[HSE] TiPtPdAu (I-4m2): density of states within about 0.2 eV of the Fermi level = 0.296 states/eV per atom, mean Fermi velocity = 6.242 10⁵ m/s
[BEEF-vdW] FeRu3Ga4 (P4/mmm): density of states within about 0.4 eV of the Fermi level = 0.820 states/eV per atom, spin polarisation near the Fermi level = -28.80 %, largest spin moment on one atom = 2.019 μB
[r²SCAN] Ta5Rh4Pd (P4/mmm), (110)-oriented surface, slab thickness = 8.0 Å: work function = 4.41 eV
[r2SCAN+SOC] BaIr2PdGa4 (R-3m), neutral palladium vacancy (VPd), supercell size: 32 atoms: density of states within about 0.4 eV of the Fermi level = 0.393 states/eV per atom
[r2SCAN+SOC] Sr3PdGa3 (P-1), neutral strontium vacancy (VSr) (next to 5 Ga and 3 Pd), 28-site supercell, all Δμ = 0 relative to the elemental phases (remark: doubtful: it includes the strain energy of another functional's geometry): formation energy = 2.22 eV
[HSE12] InGaSe3 (P21/m), nanosheet, 1 ML (remark: doubtful): electron affinity = 4.31 eV
[HSE03] MgZn2Se3 (I-4m2), (100)-oriented surface, slab thickness = 10.1 Å: calculated band gap = 2.83 eV
[DFT-LDA] LaTiPO (P4/nmm), Se substituting for P, 1 in 8: density of states within about 0.4 eV of the Fermi level = 0.505 states/eV per atom